Simulation summary

Within DFT-HSE06, a monoclinic AlNi2P(001) slab (P2_1/c, no. 14) (7.8 Å film) is found to have a calculated band-gap energy of 0.0 eV. Within DFT-r2SCAN, Re substituting for Si in SiO2 (P6322) (25% Re) (remark: doubtful: differences from other cells or methods may come from unequal k-meshes, smearings or other settings) is found to have a maximum atom-resolved spin moment of 0.495 Bohr magnetons. The (10-10) surface of Hf2IrAl3 (P63/mmc) (4.5 Å film) was studied in DFT-PBEsol, where its surface formation energy equals 1.9 J/m². Within DFT-PBEsol, v_Ti^{0} (10-fold site) in orthorhombic Co5Ti3 (Pbam, no. 55) (32-atom cell) is found to have a D(E) averaged from about 0.4 eV below to about 0.4 eV above EF of 0.963 states/eV per atom, a near-EF spin polarization of -14.57 % and a maximum atom-resolved spin moment of 1.470 Bohr magnetons. Within DFT-r2SCAN, a neutral Ga vacancy (site 5 of 7) in InGa7P2As6 (P1) (32-atom cell, from the pure elements) (remark: doubtful) is found to have a formation energy E_f of 4.1 eV. W substituting for Mo in Ta7Mo (P4/mmm) (1 in 4) was studied in DFT-PBEsol, where its D(E) averaged from about 0.4 eV below to about 0.4 eV above EF equals 1.178 states/eV per atom. Cd_Au in tetragonal Au2BaCa2 (I4/mmm, no. 139) (1 in 10) was studied in r2SCAN+SOC (remark: doubtful: it includes the strain energy of another functional's geometry), where its energy of substitution equals 1.2 eV. Within DFT-PBEsol, the (001) surface of LaFeAl4 (Pmma) (13.8 Å film) is found to have a vacuum work function of 3.1 eV.